Simulation summary

indium on the aluminum site near the interface of a-Al2O3 on a-In3GaZn2O8, layer: amorphous Al2O3, distance from interface 1: 2.3 Å, bonded atoms: 4 O / r2SCAN (remark: one site in one model; shallow levels aren't counted) / most stable charge state over the full E_F range of the a-In3GaZn2O8 bandgap 0.00 e
regular Hf atom (as a self-trapping site) near the interface of amorphous HfO2 on amorphous In3GaZn2O8, layer: amorphous HfO2, distance from interface 2: 4.0 Å, bonded atoms: 5 O / HISS (remark: one site in one model; shallow levels aren't counted) / most stable charge state over the full E_F range of the a-In3GaZn2O8 bandgap 0.00 e